DFT results

KTlAgTaSe4 (I222) by GGA-PBEsol -> effective mass of electrons 0.78 m_0
Cs2NaIrO6 (Fm-3m) by GGA-PBEsol -> effective mass of electrons 0.95 m_0
CsK2I3 (P-3m1) by GGA-PBEsol -> effective mass of electrons 0.33 m_0
Ba2SrO3 (P-3m1) by optB88-vdW -> effective mass of electrons 0.53 m_0
LiBeP (P4/nmm), +1.5% uniaxial strain along [001], other dimensions held by PBEsol+D3(BJ) -> effective mass of electrons 0.31 m_0
Ba4P2IBr (P2/m) by PBEsol+D3 (remark: doubtful) -> effective mass of electrons 0.47 m_0
Nb2VMn3Al6 (Imm2) by GGA-PBEsol (remark: doubtful: the gap is so narrow that the bands may be inverted) -> effective mass of electrons 0.57 m_0
BaLuO2Cl (P4mm) by TASK -> effective mass of electrons 0.74 m_0
BaPbHf2O6 (Imm2) by DFT-LDA -> effective mass of electrons 0.40 m_0
Hg2Zn2Se3Te (Cm) by HSEsol -> effective mass of electrons 0.06 m_0
K3Na6AsP2 (Immm) by MVS -> effective mass of electrons 0.19 m_0
CsKH2Cl4 (I422) by r2SCAN+SOC -> effective mass of electrons 0.45 m_0
RbLiMgS2 (I-4m2) by DFT-LDA -> effective mass of electrons 0.29 m_0
Au2AsPSe8 (C2) by r²SCAN -> effective mass of electrons 0.73 m_0
Cd3ZnS2Te2 (Pmm2) by rSCAN -> effective mass of electrons 0.11 m_0
Cs2HgPbSe4 (I-4) by SOGGA11 -> effective mass of electrons 0.68 m_0